DFT results

orthorhombic Ag10Au2In3Sn (space group Pmmm) was studied in MACE-MPA-0 (machine-learned potential), where its G_VRH equals 17.43 GPa, its Young's modulus (Voigt–Reuss–Hill average) equals 48.52 GPa, its isotropic Poisson ratio (VRH) equals 0.392, its isotropic aggregate V_P equals 3.052 km/s, its polycrystalline shear wave velocity equals 1.288 km/s and its Debye temperature from elastic wave velocities equals 162.1 K.